Simulation summary

At the scalar-relativistic r2SCAN level, an isolated Sc⁰–Zn⁰ atom pair (state: lowest found, energy reference: free atoms) (remark: not checked against measurements) shows a pair interaction energy at an interatomic distance of 1.8 Å of 3.590 eV, a pair interaction energy at an interatomic distance of 2 Å of 1.452 eV, a pair interaction energy at an interatomic distance of 2.2 Å of 0.391 eV, a pair interaction energy at an interatomic distance of 2.4 Å of -0.078 eV and a pair interaction energy at an interatomic distance of 2.6 Å of -0.227 eV.
According to DFT-r2SCAN, an O atom (bonded to 1 In, 1 Ga and 2 Zn; to 1 In, 1 Ga and 1 Zn without the defect; 3.96 Å from the defect) at interstitial H (charge -1; as H on metal; nearest metals Zn at 1.7 Å, Zn at 1.9 Å, In at 2.2 Å, Ga at 2.7 Å and Ga at 3.1 Å) in a-InGaZnO4 cooled at a rate of 3 × 10¹² K/s (remark: such values missed their lab check; a learned potential made the glass; usually not the lowest form at this charge; includes a lasting rearrangement of the glass) has a ¹⁷O QCC (C_Q) of -2.73 MHz and an asymmetry ηQ of the quadrupole coupling tensor of 0.82.
At the a mean-field microkinetic model on RPBE//rev-vdW-DF2 (worse than guessing on published processes) level, thermal ALD of TiSi2 on Si-terminated C54-TiSi2(111) from Ti(C6H6)2, then Si3H8 (doses: 10 Pa for 2 s then 100 Pa for 10 s, with 5 s purges) (remark: this model missed its lab check; the model has no sink for the precursor's carbon, so any that stays limits growth; saturation is unsure, as dense layers rebuild the surface; no growth of TiSi2; that may be false, as this functional puts deposition too far uphill; not yet steady) shows a net Si deposition per ALD cycle at 400 °C of 0.046 atoms/nm² and a net Ti deposition per ALD cycle at 400 °C of 0.00 atoms/nm².
According to B2GP-PLYP-D3(BJ)//ωB97X-D3(BJ), the gas-phase dissociative ionization e⁻ + Ti(C5Me5)(OMe)2 → Ti(OMe)2⁺ + C5Me5 + 2 e⁻ (remark: not checked against measurements) has a 0 K thermochemical threshold energy of 10.37 eV.
At the transition-state theory on optB88-vdW//r2SCAN+rVV10 level, H2 adsorbed on a full inhibitor layer of trimethoxy(propyl)silane (bound by Si(nPr)(OMe)3 + H* → SiC5H13O2* + CH4O; 1.6 per nm²) on a-Ta2O5 with an OH site density of 4.7 sites/nm² (1.27 nm² surface unit cell, gas-phase pressure of 10 Pa) (remark: r2SCAN+rVV10 missed its lab check on layers' densities and losses; one patch of a glass that a learned potential made; the slab has a lower form) shows a log10 of the equilibrium fractional coverage by the intact molecule at 250 °C, ignoring reactions of -8.4.
At the HISS level, the N dopant at the O site of amorphous Ga-Zn-O with cation ratio Ga:Zn = 1:1 (on a threefold-coordinated O site with Ga neighbors at 1.88, 1.88 and 1.97 Å in the pristine host) (remark: a learned potential made the glass; not checked against measurements, and a related check on crystals missed; one site in one model) shows an E_CBM - E(+/-) of 1.96 eV and an E(+/-) - E_VBM of 2.14 eV.
According to r2SCAN+rVV10//rev-vdW-DF2, the elementary step CHCHCC* + * → C2H2* + C2* on Mo(111) (remark: the same calculation in rev-vdW-DF2 missed its lab check) has an activation energy from the adsorbed reactant of 0.56 eV.
At the ωB97M-V/C-PCM//B3LYP-D4 level, the GeH3-SnH3 + H2O2 reaction in water (Ge–Sn bond oxidation, cluster model of GeSn) (one-step oxidation, [etchant] = 1 M, 3 extra explicit H2O) (remark: this method missed its lab check; the change with temperature is unreliable) shows a per-bond log10 TST rate (rate in s⁻¹) for 1 M etchant at T = 80 °C of -12.1.
According to ωB97X-D3(BJ), gaseous Mo(CO)5(PH3)⁻ (doublet, anion of: pentacarbonyl(phosphine)molybdenum) (remark: the ion is at best metastable) has a θ_max(C–Mo–P) of 180 °.
At the harmonic transition-state theory on r2SCAN+rVV10//rev-vdW-DF2 level, the reaction AlH2(acac)* → AlH(acac)* + H* on Al/Ni-terminated NiAl(110) (acac: acetylacetonate) (remark: the same calculation in rev-vdW-DF2 missed its lab check on barriers) shows a 200 °C forward rate constant, log10(k/s⁻¹) of 13.0, a 300 °C forward rate constant, log10(k/s⁻¹) of 13.1, a 400 °C forward rate constant, log10(k/s⁻¹) of 13.1, a log10 of the reverse rate constant in s⁻¹ at 300 °C, per site at unit coverages of 11.2 and a reactive sticking coefficient at 300 °C (log10) of 0.0.
According to B2GP-PLYP-D3(BJ)//ωB97X-D3(BJ), the gas-phase ion-pair formation e⁻ + Hf(EtCp) → Hf⁺ + EtCp⁻ + e⁻ (remark: not checked against measurements; spin-contaminated; an atom's spin-orbit lowering may be too small) has a 0 K thermochemical threshold energy of 9.05 eV.
At the r2SCAN-D4//ωB97X-D3(BJ) level, the gas-phase dissociative electron attachment e⁻ + MoCp2Br2 → MoCpBr2⁻ + Cp (remark: not checked against measurements) shows a 0 K thermochemical threshold energy of 0.67 eV.
At the TASK on r2SCAN geometries level, 3C-SiC (space group F-43m) with 1.56% of the Si atoms replaced by As (7.6×10²⁰ cm⁻³) (periodically repeated neutral dopants, lattice constants fixed at the undoped r2SCAN values, no SOC) (remark: not checked against measurements) shows a valence-band shift ΔEv relative to the undoped crystal, aligned at the host cores of -0.025 eV, a remaining spectral weight at the top of the valence band of 99 %, an As share of the VB edge of 0.2 %, a conduction-band shift ΔEc relative to the undoped crystal, aligned at the host cores of -0.051 eV, a retained spectral weight at the conduction band minimum (CBM) of 100 % and a percentage contribution of arsenic to the conduction band minimum (CBM) of 2.2 %.
At the HSE06 ΔSCF on HSE06+D3(BJ) geometries level, a W atom (bonded to 5 Se at 2.49 to 2.54 Å and 1 W at 3.09 Å; 2.5 Å from the defect's centre; 3.1 Å into the monolayer WSe2 from the interface) at a Se vacancy (charge -1; spin moment 1 μB; 1.6 Å into the monolayer WSe2 from the interface) in a stack of a-HfO2/1L-WSe2 heterostructure (remark: atoms' shifts narrowly missed their lab check; one small model of the interface; the mean of any spin-split line) shows a W 4f core-level shift relative to the same atom in the defect-free structure of -0.73 eV.
According to DD-r2SCAN, Ru on Ga's site in zinc-blende GaP in F-43m (net spin 0 μB at charge +1 and 1 μB at charge 0) (remark: such values missed their lab check) has a lattice relaxation energy in charge state +1, starting from the relaxed structure of charge state 0 of 0.19 eV, a Huang–Rhys factor in charge state +1, starting from the geometry of charge state 0 of 9.5, an effective harmonic phonon energy of the q = +1 potential energy curve in the +1/0 configuration coordinate diagram of 19 meV, a lattice relaxation energy in charge state 0, starting from the relaxed structure of charge state +1 of 0.20 eV, a Huang–Rhys factor in charge state 0, starting from the geometry of charge state +1 of 9.6 and an effective harmonic phonon energy of the q = 0 potential energy curve in the +1/0 configuration coordinate diagram of 20 meV.
According to r2SCAN ΔSCF on r2SCAN+rVV10 geometries, a Cl atom (in BCl2; bonded to B, and to 2 Hf of the surface) of reacted BCl3 (split into BCl2 (on Hf and O) and Cl (on Hf)) on bare monoclinic HfO2(001) (coverage 0.95 per nm²) (remark: its lab check passed, but had no case like this; the surface is metastable, as it has a lower form; other products may be lower) has a Cl 2p3/2 binding energy (referenced to the vacuum level of the adsorbate-free surface, calibrated to one measured line) of 205.05 eV.
At the LAK on r2SCAN geometries level, an O atom (bonded to 4 In at 2.12 to 2.24 Å) in In-Ga-Zn oxide (amorphous, 4:1:1 metal atomic ratio) (defect-free, melt-quenched sample 3) (remark: such values missed their lab check; a learned potential made the glass) shows a ¹⁷O QCC (C_Q) of 1.53 MHz.
According to r2SCAN ΔSCF on r2SCAN+rVV10 geometries, a C atom (bonded to H and 2 C, and to Ru of the surface; one of 3 alike) of intact adsorbed benzene on bare Ru(0001) slab (coverage 0.99 × 10¹⁴ cm⁻²) (remark: its lab check passed, but had no case like this) has a C 1s binding energy (referenced to the Fermi level, calibrated to one measured line) of 284.24 eV.
At the RPBE-D3//r2SCAN+rVV10 level, atomic H adsorbed on Si(100)-(2×1), with one Cl on each dimer atom (coverage of 0.85 × 10¹⁴ cm⁻²) (remark: not checked against measurements; a bond of the surface opens) shows an E_ads (negative for stable adsorption) of -1.24 eV and an adsorption energy using one-half the total energy of free H2 as the zero of 1.05 eV.
At the LAK on r2SCAN geometries level, an O atom (neighbours Zn at 1.87 Å (which has 4 O), Zn at 1.91 Å (4 O), In at 2.03 Å (5 O); 3.4 Å from the defect) at an O vacancy holding one H (charge -1; as H on metal; the missing O was bonded to 2 In and 2 Zn; nearest metals Zn at 2.0 Å, In at 2.1 Å, In at 2.3 Å, Zn at 2.4 Å and Ga at 2.7 Å) in amorphous In-Ga-Zn oxide (In:Ga:Zn = 2:1:2) (remark: such values missed their lab check; a learned potential made the glass; it may ionize in a larger cell; metals trap two of the electrons, and in HSE06 such forms are almost never as stable as charge +1) shows a ¹⁷O QCC (C_Q) of 3.72 MHz and an asymmetry ηQ of the quadrupole coupling tensor of 0.55.
At the r2SCAN+rVV10 level, NH3 adsorbed on amorphous SiO2 with 4.1 OH per nm² (coverage 0.69 per nm², intact) (remark: one small patch, and a learned potential made the glass; the surface is metastable, as it has a lower form) shows a net Bader charge of the adsorbate of 0.09 e and a VL shift upon adsorption of -0.04 eV.
At the CCSD(T)//ωB97X-D3(BJ) level, the gas-phase ion-pair formation e⁻ + SbCl2(OMe) → SbCl2⁻ + OCH3⁺ (rearranged) + e⁻ (remark: not checked against measurements; a ground state's spin is unsure) shows a 0 K thermochemical threshold energy of 8.48 eV.
At the scalar-relativistic r2SCAN level, an isolated He⁰–Au⁰ atom pair (lowest-energy state found, zero impact parameter, as a function of c.m. collision energy) (remark: not checked against measurements) shows an internuclear separation at closest approach for E = 1 eV of 1.708 Å, an internuclear separation at closest approach for E = 3 eV of 1.408 Å, an internuclear separation at closest approach for E = 10 eV of 1.139 Å, an internuclear separation at closest approach for E = 30 eV of 0.911 Å, an internuclear separation at closest approach for E = 100 eV of 0.672 Å and an internuclear separation at closest approach for E = 300 eV of 0.4801 Å.
According to rev-vdW-DF2//r2SCAN+rVV10, the reaction nPrCOOH → C4H7O* + O* + H* (in which further bonds part too; nPrCOOH = butanoic acid) on W(110) (clean surface) (supercell area of 1.13 nm²) (remark: r2SCAN+rVV10 missed its lab check on barriers; the adsorbed molecule has a nearly broken bond) has an ETS − EIS, with the adsorbed state as initial state (IS) of 0.60 eV.
According to HSE06 on r2SCAN+rVV10 geometries, Sr-doped polar orthorhombic HfO2 (Pca2₁) with Sr on 3.12% of cation sites and charge-compensating vacancies on 1.56% of O sites ((001)-oriented film at -2% biaxial strain, single Hf31SrO63 special quasirandom structure) (remark: not checked against measurements) has a theoretical band gap (counting any defect levels) of 5.39 eV.
According to DFT-r2SCAN, boron on the carbon site paired with oxygen on the carbon site in 4H-SiC in P63mc (4H, q = -1, C site (4 × Si at 1.89 Å)) (remark: such values missed their lab check) has a C 1s binding-energy shift from the defect-free crystal in the initial-state approximation (average of 2 atoms 2.5 Å from the defect center) of -0.59 eV, a C 1s binding-energy shift from the defect-free crystal in the initial-state approximation (average of 2 atoms 3.1 Å from the defect center) of -0.59 eV, a C 1s binding-energy shift from the defect-free crystal in the initial-state approximation (average of 2 atoms 3.9 Å from the defect center) of -0.44 eV and a C 1s initial-state CLS (binding-energy scale, perfect-crystal reference) of one atom at a distance of 4.4 Å from the defect centre of 0.00 eV.
According to transition-state theory on RPBE with r2SCAN+rVV10's prefactor, a lone Ru adatom on the Pt-alloyed Cu(100) surface, with Pt in 25% of top-layer sites (remark: not checked against measurements; a lower route may have been missed; the adatom is metastable, as it's lower once it enters or rearranges the surface; the added element's arrangement is assumed) has a hopping rate per path in the easiest direction at 25 °C of 0.062 s⁻¹, a hopping rate per path in the easiest direction at 100 °C of 37 s⁻¹, a hopping rate per path in the easiest direction at 250 °C of 53000 s⁻¹ and a hopping rate per path in the easiest direction at 400 °C of 3e+06 s⁻¹.
According to HSE06 (partly with r2SCAN force constants) + T-matrix and Boltzmann transport, fluorine on the arsenic site in zinc-blende InAs (1E20 defects/cm3 of charge +2, F relaxes away from the ideal site, phonon scattering by carriers not included) (remark: the same calculation in r2SCAN missed its lab check on dopants that give free carriers; the defect's scattering is probably a little low) has a LTC at 300 K with the defect modelled solely by changes in interatomic force constants of 9.23 W/m-K.
At the r2SCAN on r2SCAN+rVV10 geometries level, a C atom (in CH3; bonded to 3 H, and to Al of the surface) of reacted AlMe3 (split into C2H6Al (on Al and O) and CH3 (on Al)) on pristine am-Al2O3 surface (coverage 0.90 × 10¹⁴ cm⁻²) (remark: one small patch, and a learned potential made the glass; other products may be lower) shows a ground-state Bader charge of C of -0.60 e, a final-state partial charge on C from Bader analysis, including the charge of the core hole of -1.33 e and a change in adsorbate Bader electron population from the ground state to the core-hole state (overestimates electron transfer) of 0.17.
According to optB88-vdW//rev-vdW-DF2, SiClOC(CH3)(CHC(CH3)(O))(ads) → acac(ads) + SiCl(ads) on NiSi(111) (Ni/Si-terminated) (acac: acetylacetonate) (remark: the same calculation in rev-vdW-DF2 missed its lab check; the barrier may be too low, as DFT didn't follow the whole path) has an activation energy from the adsorbed reactant of 0.62 eV.
According to LAK on r2SCAN geometries, an In atom (bonded to 6 O; 3.88 Å from the defect) at an O vacancy holding two H (charge +2; as one H on metal and a hydroxyl; the missing O was bonded to 1 In and 3 Zn; nearest metals Zn at 1.7 Å, Zn at 2.2 Å, Zn at 2.2 Å, In at 2.5 Å and Zn at 3.0 Å) in amorphous In-Ga-Zn oxide (In:Ga:Zn = 2:1:3) (remark: such values missed their lab check, which had only other elements; a learned potential made the glass) has a ¹¹⁵In quadrupolar coupling constant C_Q of 292 MHz.
At the transition-state theory with Eckart tunneling on r2SCAN-D4//ωB97X-D3(BJ) (ωB97X-V for some structures) level, the gas-phase reaction MoO2Br2 + SiH(NH2)3 → MoH(O)(OSi(NH2)3)Br2 (second reactant: a molecular model of a hydride on nitride; surface modeled: silicon nitride) (remark: not checked against measurements; another of the model's groups binds in the highest saddle, which may lie too low) shows a log₁₀ of the rate coefficient in cm³ molecule⁻¹ s⁻¹ at 100 °C in the high-pressure limit of -18.4, a log₁₀ of the rate coefficient in cm³ molecule⁻¹ s⁻¹ at 200 °C in the high-pressure limit of -18.0, a log₁₀ of the rate coefficient in cm³ molecule⁻¹ s⁻¹ at 300 °C in the high-pressure limit of -17.7 and a log₁₀ of the rate coefficient in cm³ molecule⁻¹ s⁻¹ at 400 °C in the high-pressure limit of -17.5.